First-principles data

GW (G₀W₀@HSE06) predicts that Ge$_{2}$Si in #156 (under biaxial strain of -2.25% in the (0001) plane, other dimensions fixed) has a calculated E$_{g}$ of 0.94 eV.
DFT-LDA gives AlSe in R-3m (remark: without LO-TO splitting) an ω$_{max}$(Γ) of 460 cm⁻¹.
HSE06 hybrid DFT gives Sc2TiIr3 in P2/m an atomic volume of 15.9 Å3/atom.
PET-OMAD-S (machine-learned potential) gives MoPt2-type VPt$_{2}$ in #71 ((010) plane strained biaxially by -0.75%) a strain energy per atom of 1.618 meV/atom and an average of the two in-plane principal stresses (tension taken as positive) of -2.415 GPa.
DFT (PBEsol) predicts that TaAuAg in #129 has an electronic DOS in a window of about ±0.2 eV centered on the Fermi energy of 0.417 states/eV per atom, an orientationally averaged unscreened plasma frequency of 5.585 eV, an ab-plane unscreened plasma frequency of 6.266 eV, an ω$_{p}$ ∥ c of 3.881 eV, a bulk resistivity × MFP, directional mean of 12.47 10⁻¹⁶ Ω m² and a bulk resistivity × MFP, basal plane of 9.772 10⁻¹⁶ Ω m².
TASK gives Li$_{2}$Mg$_{2}$SbAs in #99 a hole effective mass (harmonic mean over directions) of 0.448 m₀.
RS-DDH gives Rb$_{2}$HfCl$_{4}$Br$_{2}$ in #139 a calculated E$_{g}$ of 6.33 eV.
vdW-DF-C09 predicts that LaBN2 in R-3m (-0.75% biaxial strain in the (10-10) plane) has a calculated E$_{g}$ of 2.66 eV.
HSE06 hybrid DFT predicts that Li5CuO4 in C2/m has a calculated E$_{g}$ of 2.75 eV.
PET-OMAD-S (machine-learned potential) gives Mg$_{3}$BeO$_{4}$ in #186 a Debye temperature Θ$_{D}$ from the average sound velocity of 672.9 K.
HSE06 hybrid DFT predicts that GaIn$_{4}$P$_{2}$As$_{3}$ in #44 has a calculated E$_{g}$ of 0.80 eV.
DFT-LDA predicts that TePI in #156 has a heat of formation of -0.17 eV atom⁻¹.
DD-r2SCANH predicts that Mg$_{2}$GeSiSb$_{4}$ in #82 has a calculated E$_{g}$ of 1.11 eV.
r2SCAN+rVV10 gives MgCu$_{4}$Sn in #216 an electronic DOS in a window of about ±0.2 eV centered on the Fermi energy of 0.142 states/eV per atom.
DFT-LDA gives scandium arsenate in #13 (remark: doubtful: it includes the strain energy of another functional's geometry) a heat of formation of -2.60 eV atom⁻¹.
PET-OMat-S (machine-learned potential) gives AlNiCu$_{2}$ in #25 an isotropic shear modulus μ (Hill approximation) of 55.43 GPa, a Young's modulus (Voigt–Reuss–Hill average) of 147.9 GPa, a ν$_{H}$ of 0.334, a v$_{L}$ (polycrystal) of 5.497 km/s, a polycrystalline shear wave velocity of 2.746 km/s and a Debye temperature Θ$_{D}$ from the average sound velocity of 400.4 K.
r2SCAN+D3(BJ) predicts that YZnNS in R-3m has a hole effective mass (harmonic mean over directions) of 0.428 m₀.
PBEsol+U gives AgCuF$_{6}$ in #148 ((11$\bar{2}$0) plane strained biaxially by -1.2%) (remark: doubtful: a missing or small moment may come from starting with too little spin, or none) a largest single-site spin moment (m$_{max}$) of 0.006 Bohr magnetons.
BLYP gives calcium hexafluoroplumbate in #225 (at 6 GPa) (remark: without LO-TO splitting) an ω$_{max}$(Γ) of 607 cm⁻¹.
DFT (PBEsol) gives In$_{6}$AlSb$_{7}$ in #160 an atomic volume of 33.8 Å3/atom.
DFT (PBEsol) predicts that TiMoGe$_{2}$Si$_{2}$ in #5 has a lowest ω$_{opt}$(Γ) (< 0 if imaginary) of 130.4 cm⁻¹, an e-ph coupling constant of 0.457 and an electronic mean free path at room temperature of 5.009 nm.
r2SCAN meta-GGA gives NbWTa$_{2}$Si$_{4}$ in #25 a mass density of 9.928 g/cc, a mean nearest-neighbour distance of 2.582 Å, a lattice parameter along the a axis of 2.951 Å, a lattice constant b of 7.617 Å, a c of 5.589 Å and an average distance from the Ta site to its 12 nearest neighbors of 2.865 Å.
DFT (PBEsol) predicts that SrPbHf$_{2}$O$_{6}$ in #44 (uniaxial [001] strain of -1%) has a strain energy per atom of 0.980 meV/atom and a uniaxial tensile stress (negative in compression) of -2.298 GPa.
r2SCAN meta-GGA predicts that indium nitride ([1$\bar{1}$00] axis strained by +3%, remaining dimensions unchanged) has a mean nearest-neighbour distance of 2.185 Å, a distance from nitrogen to the closest atom in its first coordination shell of 2.185 Å and a maximum first-shell N–neighbour separation r$_{max}$ of 2.192 Å.
HSE06 hybrid DFT predicts that ordered Cd$_{0.25}$Hg$_{0.75}$Se in #121 has a calculated smallest direct gap of 0.212 eV.
HISS predicts that HfSc2Ru3 in P4/mmm has an electronic DOS in a window of about ±0.2 eV centered on the Fermi energy of 0.385 states/eV per atom.
r2SCAN-L predicts that Mg$_{2}$Zn$_{4}$SSe$_{2}$Te$_{3}$ in #6 (remark: doubtful: it includes the strain energy of another functional's geometry) has an energy of mixing ΔE$_{mix}$ (reference states: Zn$_{6}$SSe$_{2}$Te$_{3}$ and Mg$_{6}$SSe$_{2}$Te$_{3}$, both in space group Pm) of 13.29 meV/atom.
MACE-MPA-0+D3(BJ) (machine-learned potential) gives Cu2CdGeTe4 in I-42m (at 1 GPa) an atomic volume of 27.9 Å3/atom.
HSE06 hybrid DFT predicts that WV in #227 (remark: doubtful) has a mean Fermi speed of 5.910 10⁵ m/s.
PET-MAD-S 1.6 (machine-learned potential) gives AgCuTl$_{2}$S$_{4}$ in #121 ((001) plane strained biaxially by +3.6%) a lowest ω$_{opt}$(Γ) (< 0 if imaginary) of 47.57 cm⁻¹.
OFR2 predicts that InGa$_{2}$Sn in #123 (remark: doubtful) has a mean Fermi speed of 11.15 10⁵ m/s.
PET-OMat-S (machine-learned potential) predicts that V$_{4}$W in #166 has a lowest ω$_{opt}$(Γ) (< 0 if imaginary) of 164.5 cm⁻¹.